Within r²SCAN, a Ga atom (bonded to 4 O; 3.55 Å from the defect) at an O vacancy (charge 0; the missing O was bonded to 2 In and 2 Zn; nearest metals In at 1.6 Å, In at 1.9 Å, Zn at 2.4 Å, Zn at 3.1 Å and Ga at 3.6 Å) in reduced-density amorphous InGaZnO$_4$ (ρ = 5.53 g cm⁻³) (remark: such values missed their lab check; a learned potential made the glass) is found to have a quadrupole coupling C_Q of ⁷¹Ga of -17.7 MHz and a field-gradient asymmetry η of 0.78.